DFT results

* TiSnS4 (P-3m1, trigonal), neutral S vacancy (next to 3 Ti), 24-atom cell, from the pure elements: PBE+D3(BJ) energy of formation 2.61 eV
* SnPtS2Se2 (P2/m, monoclinic), two-dimensional crystal, 2 layers: r2SCAN+D3(BJ) conduction band minimum below the vacuum level 4.81 eV
* GeSi11 (P3m1), P substituting for Si (site 3 of 11), 1 in 44: DFT-PBEsol a 3.848 Å, c lattice constant 18.95 Å, average distance from the impurity site to the 4 nearest atoms 2.347 Å, ΔV/V (per-atom volumes) -0.434 %
* Li2CuO2 (C2/m, monoclinic), substitutional Fe impurity at the Cu site, 1 in 5: DFT-PBEsol a 4.693 Å, cell length b 9.136 Å, c lattice constant 2.876 Å, average distance from the impurity site to the 4 nearest atoms 1.857 Å, ΔV/V (per-atom volumes) 0.185 %
* AlN (Fm-3m, cubic): mBJ theoretical E_gap 5.71 eV [experimental value: AlN (wurtzite, P63mc): band gap = 6.2 eV (300 K, direct)]
* K2Au2GeSe4, (010) film, about 10 Å thick (on the ordered crystal's own axes), with S for the outermost Se: DFT-r2SCAN conduction band minimum below the vacuum level 3.51 eV
* Ca2CdGe (Fmmm, orthorhombic), substitutional Hf impurity at the Ca site (14-fold site), 6.25% Hf: DFT-PBE density of states N(E) averaged over approximately E_F ± 0.4 eV 0.452 states/eV per atom
* Mo2S3Se (P2_1/m, monoclinic), two-dimensional crystal, 1 layer: DFT (LDA) (remark: doubtful: it includes the strain energy of another functional's geometry) formation energy from the elements -0.96 eV atom⁻¹
* In2PBi (R3m, rhombohedral), (11-20)-oriented surface, 8.8 Å film: DFT-PBEsol E_surf 0.34 J m-2
* Ta2PdS6 (C2/m, monoclinic): PBE+D3(BJ) density of states N(E) averaged over approximately E_F ± 0.4 eV 0.139 states/eV per atom
* Sc6In2CN (Fm-3m, cubic): DFT-PBEsol cell volume per atom 17.9 Å³/atom
* In5GaAs4N2 (P1, triclinic): MACE-MPA-0 (machine-learned potential) formation energy from the elements -0.10 eV atom⁻¹
* NaMgBO3 (C2/c), Li substituting for Na, 1 in 6: DFT (LDA) (remark: doubtful: it includes the strain energy of another functional's geometry) substitution energy E_sub -0.05 eV
* Ti3AlN4 (P-43m, cubic), neutral Ti-on-Al antisite defect, 32-atom cell: DFT-r2SCAN mean outward relaxation of the nearest neighbours around the defect 0.120 Å, maximum atomic displacement in the host lattice 0.120 Å
* SiSn (Imm2, orthorhombic), under -1.2% of biaxial strain in the (001) plane: DFT-r2SCAN theoretical HOMO-LUMO gap 0.116 eV
* TaMoS2Se2 (P-6m2, hexagonal), neutral Se-on-Ta antisite defect, 24-atom cell, from the pure elements: LAK (remark: doubtful: it includes the strain energy of another functional's geometry) energy of formation 5.57 eV
* InGaZnO4 (R3m, rhombohedral), (11-20)-oriented surface, 5.0 Å film: PET-MAD-S 1.6 (machine-learned potential) E_surf 1.37 J m-2
* hexagonal LaCl3 (P63/m), neutral La vacancy, 24-atom cell, La-rich: DFT-PBE (remark: doubtful: it includes the strain energy of another functional's geometry) energy of formation 12.50 eV
* SnGeS2Se2 (C2/m, monoclinic), two-dimensional crystal, 1 layer: rev-vdW-DF2 formation energy from the elements -0.21 eV atom⁻¹
* ε-Ag3Sn, (100)-oriented surface, 4.8 Å film: DFT-PBEsol average nearest-neighbor distance 2.912 Å, film thickness (nucleus to nucleus) 2.461 Å, shortest interatomic distance d_min 2.907 Å
* TiSiC2 (P3m1, trigonal), substitutional P impurity at the C site (site 2 of 8), 1 in 24: PET-OMat-S (machine-learned potential) substitution energy E_sub -0.10 eV
* Nb3Mo5N8 (Pmm2, orthorhombic), neutral Mo vacancy (site 4 of 4), 32-atom cell, from the pure elements: SevenNet-0 (machine-learned potential) energy of formation 0.86 eV
* Ir2PdCuB2 (Cc): rSCAN (remark: doubtful: it includes the strain energy of another functional's geometry) formation energy from the elements -0.26 eV atom⁻¹
* WMoSe4 (P-6m2, hexagonal), neutral Li interstitial, 24-atom cell, from the pure elements: rVV10 energy of formation -0.24 eV